Computed values

Zr30In5BBi18 (space group P-31m), (10-10) facet
functional: r²SCAN
electron work function: 4.03 eV